Computed values

Crystal, Space group, Theory, Shear modulus [GPa], Young's modulus [GPa]
YPd₃S₄, Pm-3n, r2SCAN, 29, 80
Sc₂GeTe₄, P2/m, r2SCAN+rVV10, 31, 77
Pr2PdSi3, P6/mmm, r2SCAN, 66, 163
CuGeON, Pmc2₁, r2SCAN+rVV10, 48, 119
La2UTc2, C2/c, r2SCAN+rVV10, 26, 69
BaSrFe₄O₈, P-31m, r2SCAN+U, 35, 93
CdZnSb₂, P2₁2₁2₁, r2SCAN, 26, 67
Ba₄SnS₅, I4, r2SCAN+rVV10, 20, 53
Ag₂ZnGeTe₄, I-4, r2SCAN+rVV10, 16, 44
Ba₂W₂N₅, C2/m, r2SCAN+rVV10, 53, 136
Pb₅ZrTi₄O₁₅ (PZT 20/80), Cmm2, r2SCAN, 46, 117
half-Heusler YPdSb, F-43m, r2SCAN+rVV10, 49, 127
chalcopyrite-type CuPN₂, -, r2SCAN, 108, 279
Ba₃Al₅, P6₃/mmc, r2SCAN, 23, 57
CdAlSbTe, Pmn2₁, r2SCAN+rVV10, 21, 55
Cu₃TaTe₃S, R3m, r2SCAN+rVV10, 26, 65
Li₅Mg₂Ag₅, C2/m, r2SCAN, 20, 53
BaCd(CO₃)₂, R-3, r2SCAN, 20, 54
FeAsTe, P21/c, r2SCAN, 99, 232
β-tellurium(VI) oxide, -, r2SCAN, 116, 259
Mn4PdS8, C2/m, r2SCAN, 26, 68
ZnAlCrO₄, Imma, r2SCAN+U, 96, 249
CuHg₂BS₄, I-42m, r2SCAN+D4, 21, 57
La₄Sb₃S, P2/c, r2SCAN+rVV10, 36, 90